DFT results

Task: estimate the hybrid DFT (HSE06) result for NaYTe4O10 [P4_2/nbc, No. 133].
Answer: theoretical minimum direct band gap 4.50 eV, theoretical band gap with SOC 4.46 eV and theoretical lowest direct energy gap with spin–orbit effects 4.46 eV

Q: What does hybrid DFT (HSE06) give for C10H10Br4Cl2CuN2 [C2/c, No. 15]?
A: The theoretical minimum direct band gap is 2.25 eV.

Task: estimate the hybrid DFT (HSE06) result for HgTiCl3 [P-1, No. 2].
Answer: theoretical minimum direct band gap 0.66 eV and theoretical band gap with SOC 0.54 eV

Task: estimate the hybrid DFT (HSE06) result for KRhO2 [R-3m, No. 166].
Answer: theoretical minimum direct band gap 3.55 eV and theoretical band gap with SOC 3.27 eV

Q: What does r²SCAN+rVV10 give for KTl2NbS4 [Pmn21]?
A: The theoretical minimum direct band gap is 2.18 eV and the theoretical band gap with SOC is 1.93 eV.

Task: estimate the DFT (r2SCAN) result for EuY(BO3)2 [R-3, No. 148].
Answer: theoretical minimum direct band gap 0.42 eV

Measurements on ZnSe0.5Te0.5 (alloy, F-43m) find a band gap of 2.12 eV.
Q: What does hybrid DFT (HSE06) give for Zn2TeSe [Cm]?
A: The theoretical minimum direct band gap is 2.11 eV, the theoretical band gap with SOC is 1.91 eV and the theoretical lowest direct energy gap with spin–orbit effects is 1.91 eV.

Task: estimate the r²SCAN+rVV10 result for GaSeBr [Pmn2_1, No. 31].
Answer: theoretical minimum direct band gap 2.61 eV

Q: What does hybrid DFT (HSE06) give for Tl2BaMoCl8 [P2/m]?
A: The theoretical minimum direct band gap is 1.32 eV.

Q: What does hybrid DFT (HSE06) give for CaBe(PO4)F [P2_1/c, No. 14]?
A: The theoretical minimum direct band gap is 8.31 eV and the theoretical band gap with SOC is 8.14 eV.

Task: estimate the hybrid DFT (HSE06) result for Li3As11 [Cm, No. 8].
Answer: theoretical minimum direct band gap 1.62 eV and theoretical band gap with SOC 1.17 eV

Task: estimate the hybrid DFT (HSE06) result for KLi2BN2 [I4/mmm, No. 139].
Answer: theoretical minimum direct band gap 4.96 eV and theoretical band gap with SOC 4.43 eV

Task: estimate the hybrid DFT (HSE06) result for Li2NiMn2TiO8 [C2/m, No. 12].
Answer: theoretical minimum direct band gap 2.61 eV

Task: estimate the hybrid DFT (HSE06) result for Ba2AlNbO6 [Fm-3m, No. 225].
Answer: theoretical minimum direct band gap 4.49 eV and theoretical band gap with SOC 4.46 eV

Task: estimate the hybrid DFT (HSE06) result for C13H6O4S5 [Cm].
Answer: theoretical minimum direct band gap 2.82 eV and theoretical band gap with SOC 2.80 eV

Q: What does hybrid DFT (HSE06) give for Li2PbO3 [C2/c, No. 15]?
A: The theoretical minimum direct band gap is 2.48 eV, the theoretical band gap with SOC is 2.28 eV and the theoretical lowest direct energy gap with spin–orbit effects is 2.48 eV.

Q: What does hybrid DFT (HSE06) give for C15H16N2O5 [P2_1, No. 4]?
A: The theoretical minimum direct band gap is 3.64 eV and the theoretical band gap with SOC is 3.64 eV.

Task: estimate the hybrid DFT (HSE06) result for K3DyAs2S8 [C2/c, No. 15] (remark: 4f levels left out).
Answer: theoretical minimum direct band gap 2.88 eV

Q: What does hybrid DFT (HSE06) give for La5InSe8 [I-4, No. 82]?
A: The theoretical minimum direct band gap is 1.67 eV and the theoretical band gap with SOC is 1.26 eV.

Task: estimate the hybrid DFT (HSE06) result for Ag6TeS2 [C2/m, No. 12].
Answer: theoretical minimum direct band gap 0.80 eV, theoretical band gap with SOC 0.46 eV and theoretical lowest direct energy gap with spin–orbit effects 0.77 eV

Task: estimate the GW (G₀W₀@r²SCAN) result for BaZn3V2O8(OH)2 [R-3m].
Answer: theoretical minimum direct band gap 5.65 eV, Z_VBM 0.77, renormalisation factor Z at the conduction-band minimum 0.75, theoretical band gap with SOC 5.43 eV and theoretical lowest direct energy gap with spin–orbit effects 5.64 eV

Task: estimate the r²SCAN+rVV10 result for Ba2SrAs2 [P2_1/c, No. 14].
Answer: theoretical minimum direct band gap 1.74 eV

Task: estimate the hybrid DFT (HSE06) result for spinel CdSc2Se4.
Answer: theoretical minimum direct band gap 1.35 eV, theoretical band gap with SOC 1.20 eV and theoretical lowest direct energy gap with spin–orbit effects 1.20 eV

Task: estimate the hybrid DFT (HSE06) result for Cu(C3H4O3N)2·2H2O [P-1].
Answer: theoretical minimum direct band gap 4.30 eV

Q: What does hybrid DFT (HSE06) give for green phase BaGd2CuO5?
A: The theoretical minimum direct band gap is 3.74 eV.

Q: What does hybrid DFT (HSE06) give for Ag3PuCl2F6 [P-1]?
A: The theoretical minimum direct band gap is 0.10 eV.

Q: What does DFT (r2SCAN) give for BaSn2F10 [C2/c]?
A: The theoretical minimum direct band gap is 5.48 eV and the theoretical band gap with SOC is 5.48 eV.

Q: What does hybrid DFT (HSE06) give for Rb2Ge2O3 [I2_13, No. 199]?
A: The theoretical minimum direct band gap is 2.57 eV and the theoretical band gap with SOC is 2.52 eV.

Q: What does hybrid DFT (HSE06) give for Ca2ZnWO6 [C2/m, No. 12]?
A: The theoretical minimum direct band gap is 4.65 eV, the theoretical band gap with SOC is 4.43 eV and the theoretical lowest direct energy gap with spin–orbit effects is 4.51 eV.

Task: estimate the hybrid DFT (HSE06) result for C17H19ClN2O3 [C2].
Answer: theoretical minimum direct band gap 3.92 eV and theoretical band gap with SOC 3.84 eV

Q: What does hybrid DFT (HSE06) give for BaAu2GeSe2S2 [C2, No. 5]?
A: The theoretical minimum direct band gap is 1.45 eV, the theoretical band gap with SOC is 1.36 eV and the theoretical lowest direct energy gap with spin–orbit effects is 1.41 eV.

Task: estimate the hybrid DFT (HSE06) result for Y2ZnO4 [C2/m, No. 12].
Answer: theoretical minimum direct band gap 4.63 eV and theoretical band gap with SOC 4.62 eV